Calculated properties

InGeS₃, neutral Ge(S) center (site 3 of 3) in a sheet, 30-atom cell, from the pure elements | DFT (LDA) (remark: doubtful: it includes the strain energy of another functional's geometry) | formation energy 2.21 eV
Ruddlesden–Popper Sr₄Cr₃O₁₀, N(O) center (site 2 of 4), 5% N | r2SCAN+rVV10 (remark: not the ground state) | D(E) averaged from about 0.4 eV below to about 0.4 eV above EF 0.348 states/eV per atom | spin polarisation of the electronic states near the Fermi level 99.94 % | net spin magnetisation per cell 11 μB | largest atomic spin magnetic moment 1.932 μB
Hf₂Al (space group I4/mcm), Si(Al) center, 12.5% Si | DFT (r2SCAN) | a 6.770 Å | c-axis lattice parameter 5.238 Å | average nearest-neighbor distance at the 10-coordinate dopant site 2.802 Å | relative change in volume per atom -1.087 %
rhombohedral lanthanum gallate, P(O) center, 16.7% P | LAK | net spin magnetisation per cell 1 μB | largest atomic spin magnetic moment 0.337 μB